Simulation summary

## ordered GaP₀.₅Sb₀.₅ in Cm
HSE06 results
calculated E_g^dir: 1.070 eV

## Sn₂PtS₆ in P3̄m1, on the lattice of Sn2PtSe6
HSE06 results
calculated E_g^dir: 1.961 eV

## LiLaTe2 in P3m1
DD-r2SCANH results
calculated E_g^dir: 3.049 eV

## α-Li₂O, -1.5% biaxial strain in the (110) plane
DD-r2SCANH results
calculated E_g^dir: 9.321 eV

## BaAg₂GeSSe₃ in P1, -2% uniaxial strain along [100]
GW (G0W0 from r2SCAN) results
calculated E_g^dir: 1.574 eV

## HfO2 in Pbcn
TM results
calculated E_g^dir: 4.776 eV
lab value: HfO2 (phase not stated): smallest direct gap = 5.9 eV

## MgZn₅S₂Se₄ in Cm, -1.5% uniaxial strain along [001], other dimensions held
HSE03 results
calculated E_g^dir: 2.616 eV

## CsRbZnTe in F4̄3m
WC results
calculated E_g^dir: 1.932 eV

## Sr5Sb2OTe in P4/mmm
r2SCAN results
calculated E_g^dir: 1.280 eV

## Ti₂Ge₃C₅ in P3m1
DD-r2SCANH results
calculated E_g^dir: 2.318 eV

## NaIn₃P₂Te₂ in P4̄m2, -2% biaxial strain in the (001) plane
TASK results
calculated E_g^dir: 1.701 eV

## ZnTiO₃ in Cmc2₁
PBEsol results
calculated E_g^dir: 2.524 eV
lab value: ZnTiO3 (R-3): band gap = 3.1 eV

## ordered AlP₀.₈₇₅As₀.₁₂₅ in F4̄3m
HISS results
calculated E_g^dir: 2.436 eV

## Ag₂AsGaO₄ in P3̄m1, on the lattice of Ag2InGaO4
HSE06 results
calculated E_g^dir: 2.503 eV

## CaAl₂Te₄ in P4/nbm
r2SCAN results
calculated E_g^dir: 1.826 eV

## CuIn3Sb2Te2 in P-4m2, -2% uniaxial strain along [100]
HSE06 results
calculated E_g^dir: 0.494 eV

## SrHSCl in P6₃mc
MN15 results
calculated E_g^dir: 6.082 eV

## SrO3 in Aea2, at 15 GPa
DD-PBE0 results
calculated E_g^dir: 6.441 eV

## Ca₃Zn₃BiAs₂H₃ in R3, on the lattice of Ca3Zn3BiSb2H3
PBEsol results
calculated E_g^dir: 0.614 eV

## ZnIn2O4 in Imma, on the lattice of ZnGa2O4
r2SCAN+D4 results
calculated E_g^dir: 1.557 eV

## B3 MgSe
SOGGA11-X results
calculated E_g^dir: 5.577 eV
lab value: band gap = 4.0 eV (zincblende)

## ordered Cd₀.₇₅Zn₀.₂₅S₀.₅Te₀.₅ in R3m
HSE06 results
calculated E_g^dir: 0.964 eV
orientationally averaged effective hole mass (harmonic average): 0.315 m_0

## ordered KBa₀.₅Sr₀.₅Sb in P4̄m2
DD-r2SCANH results
calculated E_g^dir: 2.386 eV

## Li₂CN₂ in I4/mmm
r2SCAN results
calculated E_g^dir: 4.047 eV